Computed values

crystal & system & functional & remark & ΔE$_B$(Ga 1s, initial state) with respect to the pristine-film Ga average [eV] & defect-induced initial-state shift in the Ga 1s binding energy of the same atom [eV] \\
\hline
reduced-density amorphous InGaZnO$_4$ (ρ = 4.75 g cm⁻³) & Ga atom (bonded to 4 O; 3.19 Å from the defect) at an O vacancy (charge +2; the missing O was bonded to 2 In, 1 Ga and 1 Zn; nearest metals Ga at 2.1 Å, In at 2.2 Å, In at 2.7 Å, Zn at 2.9 Å and Ga at 3.1 Å) & r2SCAN & not checked against measurements; a learned potential made the glass; includes a lasting rearrangement of the glass; without the cell's charged background, about 0.2 eV higher per unit of positive charge; with the core hole its sign may differ & 0.40 & 0.38 \\